{"formula": "Mg5HgO6", "sg": "C2/m", "xc": "MACE-MPA-0+D3(BJ) (machine-learned potential)", "remark": "doubtful: the cell and its end members may not have kept one structure", "HgO–MgO mixing energy (P3221 endmembers as reference) [meV per atom]": 92.92}
{"formula": "MgHg2O3", "sg": "P1", "xc": "rev-vdW-DF2", "remark": "doubtful: the cell and its end members may not have kept one structure", "HgO–MgO mixing energy (P3221 endmembers as reference) [meV per atom]": 114.9}